transition state of the gas-phase protolysis Ni(CH2CHCH2)Cp + CH3CH2OH → Ni(CH2CHCH2)(CH3CH2O) + CpH, singlet pathway | ωB97X-D3(BJ) | H···C separation in the nascent bond: 1.26 Å | Mayer bond order of the incipient H···C bond: 0.61
surface-hydroxylated α-Al2O3(0001) with bridge-bonded OH at an areal density of 15.3 nm⁻², band of the O-H stretch of weakly hydrogen-bonded OH bonded to two Al (mixed with the O-H stretch of hydrogen-bonded OH bonded to two Al; one mode per cell) at the reacting site after the step O-H* + SiH2Cl2 → O-SiH2Cl* + HCl, cell area 1.4 nm² | r²SCAN+rVV10 (remark: such values missed their lab check in r2SCAN+rVV10; the product may have lower forms; rough for a hydrogen-bonded group) | fundamental frequency in the Morse oscillator model: 3595 cm^-1
CoCl adsorbed on the Si-precovered (13.7 nm⁻²), Co/Si-terminated (100) surface of CoSi, surface cell area 1.17 nm² | rev-vdW-DF2 (remark: this method missed its lab check on clean surfaces; the surface itself rearranges; the layer rearranges into a higher form than its reference, and a lower one may exist) | E_form (ref. Co(s), HCl(g), H2(g)): -1.66 eV | adsorption energy relative to that on the clean surface (positive = destabilized): -0.83 eV
amorphous In-Ga-Zn oxide (In:Ga:Zn = 10:1:1), O atom (bonded to 2 In and 1 Zn; to 3 In and 1 Zn without the defect; 1.77 Å from the defect) at interstitial H (charge +1; as a hydroxyl; nearest metals Ga at 2.4 Å, In at 2.6 Å, In at 2.8 Å, In at 2.9 Å and Zn at 3.2 Å) | DFT (r2SCAN) (remark: not checked against measurements; a learned potential made the glass; includes a lasting rearrangement of the glass; without the cell's charged background, about 0.2 eV higher per unit of positive charge; with the core hole its sign may differ) | O 1s XPS binding energy shift (initial-state approximation) referenced to the mean of all O sites in the defect-free film: -0.49 eV | initial-state oxygen 1s core-electron binding energy minus that of the same atom without the defect: -0.03 eV
In-for-Al substitution in the near-interface region of an a-Al2O3/bixbyite In2O3(001) stack, 5.7 Å into the amorphous Al2O3 from interface 1, at a site bonded to 6 O, Fermi level at the VBM of bixbyite In2O3, against tetragonal In and fcc Al | HISS (remark: one site in one model; a hybrid's energy for a metal is a doubtful reference; not checked against measurements) | formation energy for a defect charge of 0: 5.17 eV
gaseous CoBr(CO)3, name: bromotricarbonylcobalt | G0W0@ωB97X-D3(BJ)//ωB97X-D3(BJ) (remark: not checked against measurements; a ground state's spin is unsure) | ionisation energy of occupied level 7, counted from the highest, degenerate levels grouped: 10.8 eV | ionisation energy of occupied level 8, counted from the highest, degenerate levels grouped: 11.1 eV | ionisation energy of occupied level 9, counted from the highest, degenerate levels grouped: 11.6 eV | ionisation energy of occupied level 10, counted from the highest, degenerate levels grouped: 15.6 eV | ionisation energy of occupied level 11, counted from the highest, degenerate levels grouped: 15.9 eV | ionisation energy of occupied level 12, counted from the highest, degenerate levels grouped: 17.2 eV
reactant complex of the gas-phase oxidative addition Ru(cod)(CO)2 + CH3CH2I → Ru(C2H5)(cod)I(CO)2, singlet; cod: 1,5-cyclooctadiene | PBE0-D3(BJ)//ωB97X-D3(BJ) (remark: not checked against measurements) | enthalpy at 298 K with respect to the infinitely separated reactants: -69.9 kJ/mol
monoclinic ZrO2, As atom occupying a Zr lattice site, total magnetization (μB): 0 for q = +1, 1 for q = 0 | hybrid DFT (HSE06) (remark: one charge is never the lowest (negative U); such values missed their lab check) | structural relaxation energy of the q = +1 state from the atomic positions of the q = 0 state: 2.05 eV | structural relaxation energy of the q = 0 state from the atomic positions of the q = +1 state: 2.04 eV
second intermediate in the aqueous cleavage of the Si-O bond of Si(CF3)(OH)2-OSiH3 (a cluster model of a low-k film or a silane's monolayer) by HF with H3O⁺, 3 further explicit waters, etchant at 1 mol/L, its parts already together, associative path; at this point: adduct | ωB97M-V/SMD//B3LYP-D4 | Wiberg bond order (WBO) of the silicon–oxygen bond to the leaving group: 0.41 | intrinsic atomic orbital (IAO) charge on the Si center: 1.78 e | leaving O atom charge (IAO): -0.86 e | Wiberg bond index of the newly formed Si–F bond: 0.52
elementary step MoO2Cl2(ads) + SiI3(ads) → MoO2Cl(ads) + SiClI3(ads) on Si-terminated hexagonal MoSi2(10-11) | RPBE//rev-vdW-DF2 (remark: this method puts whole depositions too far uphill; the surface itself rearranges; an adsorbate has partly split) | reaction energy at infinite separation of the adsorbed species: 0.17 eV
amorphous In-Zn-O with In:Zn = 1:5, H on metal at an O vacancy holding one H (charge +1) | DFT (r2SCAN) (remark: such values missed their lab check, which had only other elements; a learned potential made the glass; some sites include a lasting rearrangement of the glass) | average absolute quadrupolar coupling constant C_Q of H-2, 3 sites bonded to 3 Zn: 0.039 MHz
Ga substituting for Ag at the Σ9 (221)[1-10] symmetric tilt grain boundary in fcc Ag, gallium at an areal density of one atom per 0.51 nm² of interface, tensile loading normal to the interface at 0 K, transverse lattice held constant, 80-site bicrystal with a minimum width of 5.8 Å and interfaces 14 Å apart, strain based on the impurity-free bicrystal's length | DFT (r2SCAN) (remark: not fully relaxed) | maximum void radius under 18% tensile strain, atomic radii not subtracted: 3.3 Å | greatest lateral slip between neighboring atoms at 18% applied strain: 2.4 Å
NH* + O* → OH* + N* on Ti5Si3 (0001), mixed Si–Ti terminated surface | RPBE//rev-vdW-DF2 (remark: the program warned about an electronic state; an adsorbed atom has sunk below the surface; a much lower path may exist) | E_TS − E_IS, with the reactants adsorbed separately as the initial state: 2.96 eV
amorphous Ga-Zn-O with Ga:Zn = 2:1, Ga atom (bonded to 5 O; 3.29 Å from the defect) at an O vacancy holding two H (charge +2; as one H on metal and a hydroxyl; the missing O was bonded to 2 Ga and 1 Zn; nearest metals Ga at 1.7 Å, Zn at 2.0 Å, Ga at 2.5 Å, Zn at 2.9 Å and Ga at 3.1 Å) | DFT (r2SCAN) (remark: not checked against measurements; a learned potential made the glass; includes a lasting rearrangement of the glass; without the cell's charged background, about 0.2 eV higher per unit of positive charge; with the core hole its sign may differ) | Ga 1s XPS binding energy shift (initial-state approximation) referenced to the mean of all Ga sites in the defect-free film: -0.02 eV | initial-state gallium 1s core-electron binding energy minus that of the same atom without the defect: -0.12 eV
O diffusion along the Σ13 (510)[001] symmetric tilt grain boundary in bcc W | DFT (PBEsol) (remark: the same calculation in r2SCAN missed its lab check) | substitutional O energy relative to the most stable O site there: 1.92 eV | energy of the O interstitial relative to the lowest-energy O configuration there: 0.00 eV
Si (Fd-3m), Ge on an interstitial site at the 90° Lomer dislocation, Burgers vector 1/2⟨110⟩, line along ⟨110⟩, glide plane (001), core structure: 5/7 ring, one defect per 15.4 Å of line | dielectric-dependent r²SCAN hybrid on r²SCAN geometries (remark: the same calculation in r2SCAN missed its lab check; the crystal between the cell's cores is strongly sheared) | binding energy to the dislocation (positive = attractive) for a mid-gap Fermi level, charge state 0 at the core and +2 in the bulk: 2.50 eV
vacancy on the C site near the SiO2-on-4H-SiC(1-100) interface, interface 2, 1.2 Å deep in SiC (4H polytype), site with Si coordination number 4 | hybrid DFT (HSE06) (remark: one site in one model; this method missed its lab check) | 29Si isotropic hyperfine interaction at the main spin-bearing atom, charge state -1: -315.7 MHz
nitrided SiO2 on Si(001), Si atom (bonded to 1 F at 1.58 Å and 3 O at 1.61 Å; bonded to the added F; 5.7 Å into the amorphous SiO2 from the other interface) at a Si dangling bond (backed by three O) with added F (charge 0; 5.6 Å into the amorphous SiO2 from the interface) in a stack | PBEsol ΔSCF on HSE06 geometries (remark: atoms' shifts narrowly missed their lab check; one small model of the interface; the frozen core made Si's shifts 12% too large in test molecules; includes this model's interface dipole) | Si 2p BE shift (zero at the mean line inside defect-free Si): 4.15 eV | initial-state (IS) core-level shift ΔE_IS of Si 2p, with the mean binding energy inside the defect-free silicon taken as zero: 1.74 eV | final-state relaxation part of the Si 2p chemical shift vs. the average line inside defect-free silicon: 2.41 eV
SiC (F-43m), under uniaxial compression along [111], all other stress components relaxed | DFT (r2SCAN) | lateral strain in the [1-10] direction at 24% axial compression: 5.5 % | lateral strain in the [1-10] direction at 26% axial compression: 6.5 % | lateral strain in the [1-10] direction at 28% axial compression: 8.5 %
beta-Ga2O3 (C2/m), Ca on Ga's site next to a vacancy of Ga, on the Ga site with 4 O neighbours at a mean 1.84 Å and the Ga site with 4 O neighbours at a mean 1.84 Å, net spin 4 μB at charge +2 and 3 μB at charge +1, in a metastable form at charge +1 | HISS (remark: it has rearranged away from the named sites; one charge is never the lowest (negative U); the same atoms are lower as another defect; the spin is unsure; from an extrapolated curve; such barriers missed their lab check, and real ones can be far lower) | classical electron trapping barrier from configuration-coordinate potential energy curves, defect charge +2 before capture: 1.13 eV
hexagonal GaN, Ca atom occupying a Ga lattice site paired with a Fe atom occupying a Ga lattice site, charge 0, spin 2, about Cs symmetry, nucleus: Ga with 4 N at 1.93 to 1.98 Å, 3.13 Å from the atom with the most spin, mean of 2 alike | DD-PBE0 on HSE06 geometries | e²qQ/h for ⁶⁹Ga: 13.5 MHz | Voronoi spin population of the atom: 0.006 electrons
polar orthorhombic (Pca21) Hf0.5Zr0.5O2 with Mg on 6.25% of the cation sites and Ta on 12.5% of the cation sites, stress-free, one quasi-random Hf13Zr13Ta4Mg2O64 cell | r²SCAN+rVV10 | mean q_B(Ta): 3.03 e | mean q_B(Hf): 2.73 e | mean q_B(Zr): 2.69 e | mean q_B(Mg): 1.78 e | mean q_B(O): -1.35 e
SiO2(101) (α-cristobalite, 4.9 single silanols/nm²), band of the O-H stretch of weakly hydrogen-bonded OH bonded to Si (the higher in wavenumber of 2 such; 2 modes per cell) at the reacting site after the step Sn-O-H* + HfCl4 → Sn-O-HfCl3* + HCl (earlier: SnCl4 binds at O-H and loses Cl as HCl, then H2O replaces the grafted group's Cl with OH, releasing HCl (three times)), cell area 1.6 nm² | DFT (PBEsol) (remark: not checked against measurements; the product may have lower forms; rough, from few k-points) | infrared band strength per cell, summed over the two in-plane axes: 550 km/mol
reaction Ru(C2H5)Cp(CO)2* + O* → Ru(cyclo[CCHCHCHCH])(C2H5)(CO)2* + OH* on Ru(10-11) | optB88-vdW//rev-vdW-DF2 (remark: this method puts whole depositions too far uphill; a ligand is bound by another atom than usual; an adsorbate's ring lies on the surface, and has nearly left its metal) | reaction energy at infinite separation of the adsorbed species: -0.95 eV